Hf3VNi4 (space group P4/mmm) | DFT (PBEsol) (remark: without LO-TO splitting) | top optical phonon: 233 cm-1